Simulation summary

Q: What does r²SCAN give for a nitrogen substitutional on oxygen in baddeleyite-type hafnium oxide (charge +4, at a 3-fold site of O, C1 symmetry, atom: the defect's N, with 2 O and 3 Hf as neighbours)?
A: The on-site IFC along the stiffest principal axis (rest of the lattice fixed) is 42.3 eV/Å², the middle eigenvalue of the on-site force-constant matrix with all other atoms held fixed is 29.3 eV/Å² and the self-force constant along the softest principal axis with the rest of the lattice frozen is 5.09 eV/Å².

Task: estimate the r²SCAN result for Te on Si's site next to interstitial H in diamond cubic Si (space group Fd-3m) (charge +1, C3v symmetry, atom: the defect's H, with 1 Si as neighbours).
Answer: on-site IFC along the stiffest principal axis (rest of the lattice fixed) 13.7 eV/Å², middle eigenvalue of the on-site force-constant matrix with all other atoms held fixed 2.36 eV/Å², self-force constant along the softest principal axis with the rest of the lattice frozen 2.30 eV/Å² and harmonic ZPE(H) − ZPE(D) 63 meV

Q: What does r²SCAN give for a carbon–hydrogen defect pair (C<sub>O</sub>–H<sub>i</sub>) in monoclinic zirconia (space group #14) (charge +1, at a 3-fold site of O, C1 symmetry, atom: the defect's H, with 1 C and 1 Zr as neighbours)?
A: The on-site IFC along the stiffest principal axis (rest of the lattice fixed) is 33.2 eV/Å², the middle eigenvalue of the on-site force-constant matrix with all other atoms held fixed is 6.35 eV/Å², the self-force constant along the softest principal axis with the rest of the lattice frozen is 1.56 eV/Å² and the harmonic ZPE(H) − ZPE(D) is 87 meV.

Task: estimate the r²SCAN result for a fluorine–hydrogen defect pair (F<sub>i</sub>–H<sub>i</sub>) in alpha-quartz silica (charge 0, C1 symmetry, atom: the defect's F, with 1 Si as neighbours).
Answer: on-site IFC along the stiffest principal axis (rest of the lattice fixed) 34.7 eV/Å², middle eigenvalue of the on-site force-constant matrix with all other atoms held fixed 5.78 eV/Å² and self-force constant along the softest principal axis with the rest of the lattice frozen 4.99 eV/Å²

Task: estimate the r²SCAN result for a carbon–phosphorus defect pair (C<sub>Si</sub>–P<sub>Si</sub>) in 4H-silicon carbide (space group #186) (4H polytype, charge +1, C1 symmetry, atom: the defect's P, with 4 C as neighbours).
Answer: on-site IFC along the stiffest principal axis (rest of the lattice fixed) 30.7 eV/Å², middle eigenvalue of the on-site force-constant matrix with all other atoms held fixed 29.8 eV/Å² and self-force constant along the softest principal axis with the rest of the lattice frozen 26.4 eV/Å²

Q: What does r²SCAN give for a carbon–calcium defect pair (C<sub>Al</sub>–Ca<sub>Al</sub>) in corundum (alumina) (charge -2, C1 symmetry, atom: the defect's C, with 2 O, 1 Al and 1 Ca as neighbours)?
A: The on-site IFC along the stiffest principal axis (rest of the lattice fixed) is 47.1 eV/Å², the middle eigenvalue of the on-site force-constant matrix with all other atoms held fixed is 30.3 eV/Å² and the self-force constant along the softest principal axis with the rest of the lattice frozen is 15.7 eV/Å².

Q: What does r²SCAN give for a lithium–hydrogen defect pair (Li<sub>Ga</sub>–H<sub>i</sub>) in β-gallium oxide (space group #12) (charge -1, at a 4-fold site of Ga, Cs symmetry, atom: the defect's H, with 1 O as neighbours)?
A: The on-site IFC along the stiffest principal axis (rest of the lattice fixed) is 47.0 eV/Å², the middle eigenvalue of the on-site force-constant matrix with all other atoms held fixed is 2.31 eV/Å², the self-force constant along the softest principal axis with the rest of the lattice frozen is 1.76 eV/Å² and the harmonic ZPE(H) − ZPE(D) is 89 meV.

Task: estimate the r²SCAN result for a carbon–hydrogen defect pair (C<sub>N</sub>–H<sub>i</sub>) in beta-silicon nitride (space group #176) (charge 0, Cs symmetry, atom: the defect's C, with 1 H and 3 Si as neighbours).
Answer: on-site IFC along the stiffest principal axis (rest of the lattice fixed) 40.2 eV/Å², middle eigenvalue of the on-site force-constant matrix with all other atoms held fixed 35.3 eV/Å² and self-force constant along the softest principal axis with the rest of the lattice frozen 34.2 eV/Å²

Task: estimate the r²SCAN result for a magnesium–scandium defect pair (Mg<sub>Ga</sub>–Sc<sub>Ga</sub>) in GaN (gallium nitride) (charge -1, Cs symmetry, atom: the defect's Mg, with 4 N as neighbours).
Answer: on-site IFC along the stiffest principal axis (rest of the lattice fixed) 14.2 eV/Å², middle eigenvalue of the on-site force-constant matrix with all other atoms held fixed 14.1 eV/Å² and self-force constant along the softest principal axis with the rest of the lattice frozen 13.4 eV/Å²

Q: What does r²SCAN give for a hydrogen–oxygen defect pair (H<sub>i</sub>–O<sub>i</sub>) in c-indium oxide (charge -1, C3 symmetry, atom: the defect's O, with 1 H, 3 In and 3 O as neighbours)?
A: The on-site IFC along the stiffest principal axis (rest of the lattice fixed) is 49.3 eV/Å², the middle eigenvalue of the on-site force-constant matrix with all other atoms held fixed is 17.3 eV/Å² and the self-force constant along the softest principal axis with the rest of the lattice frozen is 17.3 eV/Å².